{"compound": "ordered Ni₂Ge₀.₅Si₀.₅", "space_group": "Pmn2₁, No. 31", "system": "(100) face, 7.5 Å thick film", "method": "BLYP", "remark": "doubtful: it includes the strain energy of another functional's geometry", "surface energy γ [J/m^2]": 0.8}
{"compound": "chromium rhodium carbide Cr₂Rh₂C", "space_group": "R3̄m, No. 166", "system": "(101̄1) face, 9.3 Å thick film", "method": "PBEsol", "surface energy γ [J/m^2]": 2.7}
{"compound": "iron thallium selenide Fe₂TlSe₂", "space_group": "I4/mmm, No. 139", "system": "(100) face, 7.2 Å thick film", "method": "HSE06", "remark": "doubtful: it includes the strain energy of another functional's geometry", "surface energy γ [J/m^2]": 0.4}
{"compound": "LaIr", "space_group": "P63/mmc", "system": "(10-10) surface, 15.4 Å film", "method": "vdW-DF-cx", "remark": "doubtful: it includes the strain energy of another functional's geometry", "surface energy γ [J/m^2]": 1.4}
{"compound": "Au₃Ag₂ intermetallic", "space_group": "P4/m, No. 83", "system": "(110) face, 18.0 Å thick film", "method": "PET-OMAD-S (machine-learned potential)", "surface energy γ [J/m^2]": 1.3}
{"compound": "indium(III) arsenide (InAs)", "space_group": "P4₂/mnm, No. 136", "system": "(001) face, 10.8 Å thick film", "experimental value": "InAs (F-43m): surface energy 0.43 J/m² (single crystal, (110) face, indentation)", "method": "PBEsol", "surface energy γ [J/m^2]": 0.5}
{"compound": "TaRuCu₂ intermetallic", "space_group": "I4/mmm, No. 139", "system": "(100) face, 3.6 Å thick film", "method": "HSE06", "remark": "doubtful: it includes the strain energy of another functional's geometry", "surface energy γ [J/m^2]": 2.2}
{"compound": "cesium indium bromide CsInBr₃", "space_group": "P1̄, No. 2", "system": "(010) face, 15.0 Å thick film", "method": "MS1", "remark": "doubtful: it includes the strain energy of another functional's geometry", "surface energy γ [J/m^2]": 0.1}
{"compound": "MnFe₂Al₃ intermetallic", "space_group": "P4/mmm, No. 123", "system": "(101) face, 10.8 Å thick film", "method": "rev-vdW-DF2", "remark": "doubtful: it includes the strain energy of another functional's geometry", "surface energy γ [J/m^2]": 2.5}
{"compound": "erbium manganese silicide ErMn₂Si₂", "space_group": "I4/mmm, No. 139", "system": "(100) face, 5.7 Å thick film", "method": "PBEsol", "surface energy γ [J/m^2]": 2.2}
{"compound": "Ti₂Mo₆Al intermetallic", "space_group": "C2/m, No. 12", "system": "(100) face, 12.1 Å thick film", "method": "r2SCAN", "surface energy γ [J/m^2]": 3.3}
{"compound": "Ga₃InP₃Sb", "space_group": "P3m1, No. 156", "system": "(112̄0) face, 10.1 Å thick film", "method": "r2SCAN", "surface energy γ [J/m^2]": 0.5}
{"compound": "MgY3Pd2CuAl2", "space_group": "Amm2", "system": "(010) surface, 6.2 Å film", "method": "PET-MAD-S 1.6 (machine-learned potential)", "surface energy γ [J/m^2]": 1.5}
{"compound": "ordered PbSe₀.₈Te₀.₂", "space_group": "I4/mmm, No. 139", "system": "(100) face, 8.7 Å thick film", "method": "HSE06", "surface energy γ [J/m^2]": 0.2}
{"compound": "Cs3GaF6", "space_group": "R-3", "system": "(11-20) surface, 6.7 Å film", "method": "HSE06", "surface energy γ [J/m^2]": 0.2}
{"compound": "Zn2SiO4", "space_group": "I-42m", "system": "(101) surface, 4.0 Å film", "method": "LDA", "remark": "doubtful: it includes the strain energy of another functional's geometry", "surface energy γ [J/m^2]": 0.8}